Computed values

TaZr₂S₆ (P3̄m1), constrained to the TaZr₂Se₆ lattice / r2SCAN+D3(BJ) / average nearest-neighbor distance ⟨d_NN⟩: 2.559 angstrom / average S-site bond length (3 nearest neighbors): 2.559 angstrom